Simulation summary

gaseous Nb(OH)4, name: tetrahydroxoniobium | ωB97M-V without VV10//ωB97X-D3(BJ) | permanent dipole moment (PDM): 0.04 D
pair of neutral Cs and Re atoms in vacuum, lowest state identified, negative values mean the rhenium end is negative | scalar-relativistic r²SCAN | dipole moment function μ(R) at R = 0.9 Å: -5.35 D | dipole moment function μ(R) at R = 1 Å: -4.07 D | dipole moment function μ(R) at R = 1.1 Å: -2.61 D | dipole moment function μ(R) at R = 1.2 Å: -1.59 D | dipole moment function μ(R) at R = 1.3 Å: -0.78 D | dipole moment function μ(R) at R = 1.4 Å: -0.75 D
gaseous AlI3, name: aluminium triiodide | ωB97M-V without VV10//ωB97X-D3(BJ) | permanent dipole moment (PDM): 0.01 D
pair of neutral Be and Se atoms in vacuum, lowest state identified, negative values mean the selenium end is negative | scalar-relativistic r²SCAN | dipole moment function μ(R) at R = 0.1 Å: 1.04 D | dipole moment function μ(R) at R = 0.125 Å: 1.59 D | dipole moment function μ(R) at R = 0.15 Å: 1.67 D | dipole moment function μ(R) at R = 0.2 Å: 2.54 D | dipole moment function μ(R) at R = 0.25 Å: 3.48 D | dipole moment function μ(R) at R = 0.3 Å: 4.21 D
gaseous Ge(NMe2)3(OiPr) | PBE0-D3(BJ) | dipole moment of the molecule, μ: 0.95 D | HOMO energy, E_HOMO: -5.83 eV | computed E_LUMO − E_HOMO: 5.59 eV | zero-point vibrational correction: 907.6 kJ mol⁻¹ | S⦵(298 K): 613 J/(mol K) | harmonic vibrational frequency of the most intense IR band: 2967 cm⁻¹
gaseous Si2, name: disilicon | ωB97M-V without VV10//ωB97X-D3(BJ) | permanent dipole moment (PDM): 0.00 D
gaseous SnOCl, name: chlorooxotin | ωB97M-V without VV10//ωB97X-D3(BJ) | permanent dipole moment (PDM): 3.28 D
gaseous Rh(Me-amd)(cod), Me-amd: N,N'-dimethylacetamidinato, cod: 1,5-cyclooctadiene | PBE0-D3(BJ) | dipole moment of the molecule, μ: 1.77 D | HOMO energy, E_HOMO: -5.46 eV | computed E_LUMO − E_HOMO: 5.01 eV | zero-point vibrational correction: 825.0 kJ mol⁻¹ | S⦵(298 K): 537 J/(mol K) | harmonic vibrational frequency of the most intense IR band: 1575 cm⁻¹
gaseous [ZnCl(NEtMe)]2 | PBE0-D3(BJ) | dipole moment of the molecule, μ: 0.00 D | HOMO energy, E_HOMO: -7.03 eV | computed E_LUMO − E_HOMO: 6.38 eV | zero-point vibrational correction: 589.8 kJ mol⁻¹ | S⦵(298 K): 568 J/(mol K) | harmonic vibrational frequency of the most intense IR band: 2998 cm⁻¹
gaseous Cr(C5H4Me)2, from the crystal with space group P21/c, 4 formula units per primitive cell | rev-vdW-DF2 | magnitude of the molecular dipole: 1.07 D | mean bond length ⟨d(Cr–C)⟩: 2.151 Å
pair of neutral Na and S atoms in vacuum, lowest state identified, negative values mean the sulfur end is negative | scalar-relativistic r²SCAN | dipole moment function μ(R) at R = 0.4 Å: -0.42 D | dipole moment function μ(R) at R = 0.45 Å: -0.90 D | dipole moment function μ(R) at R = 0.5 Å: -1.18 D | dipole moment function μ(R) at R = 0.6 Å: -1.76 D | dipole moment function μ(R) at R = 0.7 Å: -2.20 D | dipole moment function μ(R) at R = 0.8 Å: -2.35 D
gaseous Mo(C2H4)(CO)5, name: pentacarbonyl(ethylene)molybdenum | ωB97M-V without VV10//ωB97X-D3(BJ) | permanent dipole moment (PDM): 2.43 D
gaseous HfEtCl2, name: dichloro(ethyl)hafnium | ωB97M-V without VV10//ωB97X-D3(BJ) | permanent dipole moment (PDM): 1.51 D
gaseous InHBr2, name: dibromohydridoindium | ωB97M-V without VV10//ωB97X-D3(BJ) | permanent dipole moment (PDM): 2.13 D
gaseous AlMeCl, name: chloro(methyl)aluminium | ωB97M-V without VV10//ωB97X-D3(BJ) | permanent dipole moment (PDM): 2.06 D
pair of neutral As and In atoms in vacuum, lowest state identified, negative values mean the indium end is negative | scalar-relativistic r²SCAN | dipole moment function μ(R) at R = 0.7 Å: 1.21 D | dipole moment function μ(R) at R = 0.8 Å: -1.08 D | dipole moment function μ(R) at R = 0.9 Å: -0.79 D | dipole moment function μ(R) at R = 1 Å: -0.18 D | dipole moment function μ(R) at R = 1.1 Å: 0.30 D | dipole moment function μ(R) at R = 1.2 Å: 0.70 D